DFT results

1. CrOsHgZn in P4mm, at 8 GPa: DFT-PBEsol total magnetic moment per atom 0.76 Bohr magnetons per atom
2. Fe$_{2}$SeTe in P4/nmm: PBE+D3(BJ) total magnetic moment per atom 0.93 Bohr magnetons per atom
3. fcc Ni, -1.5% biaxial strain in the (111) plane: DFT-PBE total magnetic moment per atom 0.61 Bohr magnetons per atom; vs lab value: unstrained Ni (fcc, Fm-3m): saturation moment per atom = 0.616 μB (ground state, T = 0)
4. MnCo in P4/mmm, -3% biaxial strain in the (110) plane: WC total magnetic moment per atom 0.39 Bohr magnetons per atom
5. Mg2CdFeO4 in P4/mmm, at 7.5 GPa: DFT-PBE total magnetic moment per atom 0.37 Bohr magnetons per atom
6. CoAgAl$_{2}$ in P4/mmm, -3.6% biaxial strain in the (001) plane, other dimensions held: DFT-PBE total magnetic moment per atom 0.11 Bohr magnetons per atom
7. Mn2PtPd in P4/mmm: DFT (LDA) (remark: not the ground state) total magnetic moment per atom 2.23 Bohr magnetons per atom
8. GeV$_{2}$O$_{4}$ in I2$_{1}$2$_{1}$2$_{1}$: DFT-r2SCAN total magnetic moment per atom 0.00 Bohr magnetons per atom
9. Sc$_{2}$RuFeO$_{6}$ in C2/m: DFT-r2SCAN total magnetic moment per atom 0.58 Bohr magnetons per atom
10. Cu$_{2}$MnGaSe$_{4}$ in I$\bar{4}$, +0.5% uniaxial strain along [001]: DFT (LDA) total magnetic moment per atom 0.50 Bohr magnetons per atom
11. FeCo$_{2}$Ni in C2/m: DFT-PBE total magnetic moment per atom 1.65 Bohr magnetons per atom
12. MnSbO3 in C2/c, spins alternating (100) planes: DFT-HSE06 total magnetic moment per atom 0.00 Bohr magnetons per atom
13. NiWO4 in Cmmm, spins ferromagnetic: rev-vdW-DF2 total magnetic moment per atom 0.25 Bohr magnetons per atom
14. Pb$_{2}$CuWO$_{6}$ in I4/m: DFT-PBEsol total magnetic moment per atom 0.08 Bohr magnetons per atom
15. HfNbTi2O8 in P2: DFT-PBEsol total magnetic moment per atom 0.04 Bohr magnetons per atom
16. K$_{2}$MnPI in Ima2, spins ferromagnetic: DFT-r2SCAN total magnetic moment per atom 1.00 Bohr magnetons per atom
17. Ti$_{2}$CuAl in P4/mmm: DFT-PBE total magnetic moment per atom 0.27 Bohr magnetons per atom
18. CrNbN$_{2}$ in P4/mmm: DFT-PBEsol total magnetic moment per atom 0.56 Bohr magnetons per atom
19. IrCo$_{2}$ in P$\bar{3}$m1, +0.8% biaxial strain in the (0001) plane: DFT-PBEsol total magnetic moment per atom 1.06 Bohr magnetons per atom
20. Pb$_{2}$RuNbO$_{6}$ in P4/mbm: DFT-PBEsol total magnetic moment per atom 0.09 Bohr magnetons per atom
21. Ag14Co2O9 in P-3: PBE+U total magnetic moment per atom 0.26 Bohr magnetons per atom
22. Pb2TiMoO6 (lead titanium molybdenum oxide) in Fm-3m: DFT-PBEsol (remark: doubtful) total magnetic moment per atom 0.00 Bohr magnetons per atom
23. Co$_{2}$OSeI$_{2}$ in Pmm2: DFT (LDA) total magnetic moment per atom 0.30 Bohr magnetons per atom
24. TiAlCo$_{4}$ in F$\bar{4}$3m: DFT-PBE total magnetic moment per atom 0.50 Bohr magnetons per atom